Simulation summary

formula  system  method  remark  ETS − E(gas-phase reactant) [eV]
the reaction Ir(C2H4)2(Cp)* → Ir(C2H4)(Cp)* + C2H4* on Ir(211) precovered with 1.6 (Cp) per nm²  1.82 nm² cell  r2SCAN+rVV10//rev-vdW-DF2  the same calculation in rev-vdW-DF2 missed its lab check on clean surfaces' barriers  -3.18
the reaction AlH3(N(CH3)3)* → AlH3* + N(CH3)3* on Mo(110) precovered with 5.3 Br per nm²  1.12 nm² cell  rev-vdW-DF2  this method missed its lab check on clean surfaces' barriers; the layer rearranges into a higher form than its reference, and a lower one may exist; only an estimate, as no saddle converged  -1.11
reaction Rh(EtCp)(chd)* → Rh(chd)* + (EtCp)* on Rh(111) precovered with 10.2 H per nm²  1.57 nm² cell, chd: 1,3-cyclohexadiene  r2SCAN+rVV10//rev-vdW-DF2  the same calculation in rev-vdW-DF2 missed its lab check on clean surfaces' barriers; any barrier to entering the layer is left out; DFT didn't follow the whole path; the saddle is mainly another motion than the bond's breaking; the slab's lower magnetic state isn't used  -1.22
reaction Ru(EtCp)2* → Ru(EtCp)* + (EtCp)* on Ru(0001) precovered with 7.5 CO per nm²  A = 1.59 nm²  optB88-vdW//rev-vdW-DF2  the same calculation in rev-vdW-DF2 missed its lab check on clean surfaces' barriers; any barrier to entering the layer is left out; DFT didn't follow the whole path  -0.53
reaction Ti(C6H6)2* → Ti(cyclo[CCHCHCHCHCH])(C6H6)* + H* on Si-terminated C54-TiSi2(111) precovered with 8.8 Cl per nm²  A = 1.82 nm²  rev-vdW-DF2  this method missed its lab check on clean surfaces' barriers; the layer has a lower arrangement that the search missed; the barrier may be far too high, as the path may not begin at the reactant's lowest pose; the surface itself rearranges; the layer rearranges into a higher form than its reference, and a lower one may exist; may include a further rebuilding of the surface; any barrier to entering the layer is left out; only an estimate, as no saddle converged  -0.32
reaction Cu(Me-amd)* → Cu* + Me-amd* on Al-terminated θ-CuAl2(001) precovered with 6.2 C2H5 per nm²  1.46 nm² cell, Me-amd: N,N'-dimethylacetamidinate  optB88-vdW//rev-vdW-DF2  the same calculation in rev-vdW-DF2 missed its lab check on clean surfaces' barriers; the layer has a lower arrangement that the search missed; the barrier may be far too high, as the path may not begin at the reactant's lowest pose; the saddle has no imaginary mode on a rigid slab; the surface itself rearranges  -2.31
reaction AlH2(EtCp)* → AlH(EtCp)* + H* on Al-terminated NiAl(100)  -  rev-vdW-DF2  this method missed its lab check  -2.83